First-principles data

crystal, space group, system, theory, remark, result
Pd3Au4AgSn8, P-3m1, -, DFT-r2SCAN, -, a-axis length 4.218 Å; cell parameter along the c axis 22.60 Å
Sn3O4, P21/c, "Ta substituting for Sn (3-fold site), 1 in 12", DFT (LDA), -, net magnetic moment of the simulation cell (spin only) 0.999 μ_B
MnCr2O8, P-3, -, DFT-r2SCAN, -, magnetic moment per atom 0.27 μ_B/atom
SnZnSe2, P63mc, "nanosheet, 2 ML", r²SCAN+D3(BJ), -, average nearest-neighbor distance 2.546 Å; geometric thickness (center to center of the outermost atoms) 12.92 Å; avg. interlayer spacing 8.058 Å
MgCu2Se2, R-3m, "(10-11) slab, t_film = 10.0 Å", vdW-DF-cx, -, IP 4.95 eV
TaPt, P4/nmm, "neutral missing Ta atom, 32 atoms/cell", DFT-PBEsol, -, D(E) averaged from about 0.4 eV below to about 0.4 eV above EF 0.565 states/eV per atom
SrIrRhO6, P312, "neutral Sr self-interstitial, 27 atoms/cell", DFT-HSE06, -, D(E) averaged from about 0.4 eV below to about 0.4 eV above EF 0.039 states/eV per atom; spin polarization around the Fermi energy -7.88 %; net magnetic moment of the simulation cell (spin only) 4 μ_B; highest spin moment of any atom 1.238 μ_B
FeCo4, I4/m, "(1 0 1) slab, t_film = 7.6 Å", DFT-HSE06, doubtful: it includes the strain energy of another functional's geometry, surface energy 2.45 J/m²
rutile GeO2, -, "Ta atom occupying a Ge lattice site, 1 of 8 replaced", TASK, -, net magnetic moment of the simulation cell (spin only) 1 μ_B
Cs4RhO4, C2/m, -, DFT-r2SCAN, doubtful, CBM effective mass 3.11 m0
Bi4Ge3O12, I-43d, -, optB88-vdW, doubtful: it includes the strain energy of another functional's geometry, formation energy -1.67 eV per atom
ordered SiS0.5Se1.5, Cm, "Sb atom occupying a Si lattice site, 25% Sb doping", r²SCAN+D3(BJ), -, calculated maximum bandgap in the neighbourhood of the Fermi energy 1.279 eV; calculated E_LUMO − E_HOMO 0.353 eV
Cu2P, P4/nmm, -, mBEEF, -, D(E) averaged from about 0.2 eV below to about 0.2 eV above EF 0.315 states/eV per atom
Pb3P2Se6, P-3, -, PET-OMAD-S (machine-learned potential), -, arithmetic mean of the Voigt and Reuss shear moduli 9.29 GPa; E_VRH 25.56 GPa; elastic stiffness constant C11 43.69 GPa; elastic stiffness constant C12 30.61 GPa; elastic stiffness constant C13 25.22 GPa; elastic stiffness constant C33 59.76 GPa
SnTe3, P4/mmm, -, DFT-HSE06, doubtful, mean magnitude of the group velocity on the Fermi surface 11.59 10⁵ m/s
MgCo2B2, I4/mmm, "(1 0 0) slab, t_film = 6.9 Å", DFT-r2SCAN, -, vacuum work function 4.46 eV
Zr4Rh4SbAs3, P-43m, -, DFT (LDA), doubtful: it includes the strain energy of another functional's geometry, ΔE_mix vs. F-43m ZrRhSb and F-43m ZrRhAs 16.64 meV/atom
Hf3Ta2S2Se8, P1, -, HSE06+D3(BJ), -, D(E) averaged from about 0.4 eV below to about 0.4 eV above EF 0.214 states/eV per atom
ordered Ga0.8Al0.2P0.2Sb0.8, Imm2, "(1 0 0) slab, t_film = 6.4 Å", rev-vdW-DF2, doubtful, vacuum work function 4.73 eV
BaAg2Zn2, I4/mmm, "(1 0 0) slab, t_film = 7.1 Å", DFT-r2SCAN, doubtful, D(E) averaged from about 0.2 eV below to about 0.2 eV above EF 0.395 states/eV per atom
La6PtZn5, C2/m, "neutral Pt-on-Zn antisite defect (next to 8 La), 36 atoms/cell", DFT-HSE06, -, D(E) averaged from about 0.4 eV below to about 0.4 eV above EF 0.625 states/eV per atom
YAu, -, "(100)-oriented film, approximately 11 Å thick, with Co on the outermost Au sites", DFT-HSE06, -, D(E) averaged from about 0.2 eV below to about 0.2 eV above EF 0.531 states/eV per atom; spin polarization around the Fermi energy 6.55 %; highest spin moment of any atom 1.827 μ_B
Au4Cu3, I4/mmm, -, DFT-HSE06, -, D(E) averaged from about 0.2 eV below to about 0.2 eV above EF 0.236 states/eV per atom
RbHS, R3m, "(11-20) slab, t_film = 12.9 Å", HSE12s, -, calculated smallest valence-to-conduction band gap at the same k-point 3.915 eV
Nb6InS8, P3, -, DFT-HSE06, -, D(E) averaged from about 0.4 eV below to about 0.4 eV above EF 0.171 states/eV per atom
Mg3Cd2HgTe6, Cm, "neutral Hg-on-Te antisite defect (site 5 of 6), relative to the pure elements, supercell of 36 atoms", DFT-PBEsol, -, E_form 2.12 eV
MgNbCo2, Fm-3m, -, rVV10+SOC, -, D(E) averaged from about 0.2 eV below to about 0.2 eV above EF 0.548 states/eV per atom; highest spin moment of any atom 0.632 μ_B; magnitude of the largest atomic orbital magnetic moment 0.020 μ_B
MnPt8, I4/mmm, -, DFT-r2SCAN, -, D(E) averaged from about 0.4 eV below to about 0.4 eV above EF 1.015 states/eV per atom; spin polarization around the Fermi energy 14.58 %; highest spin moment of any atom 4.122 μ_B
PdAu7, Fm-3m, "Pt atom occupying a Pd lattice site, 1 of 4 replaced", DFT-HSE06, -, D(E) averaged from about 0.4 eV below to about 0.4 eV above EF 0.217 states/eV per atom
LuAlTa2O8, P2, -, DFT-HSE06, -, calculated band-gap energy 5.25 eV
Ti2GaC MAX phase, -, "Si atom occupying a Ga lattice site, 1 of 8 replaced", DFT-r2SCAN, -, a-axis length 3.067 Å; cell parameter along the c axis 13.28 Å; average distance from the impurity site to the 12 nearest atoms 2.923 Å; per-atom volume change ΔV/V0 -0.684 %
Ca2MnO3, P-3m1, -, DFT-PBEsol, -, calculated E_LUMO − E_HOMO 0.735 eV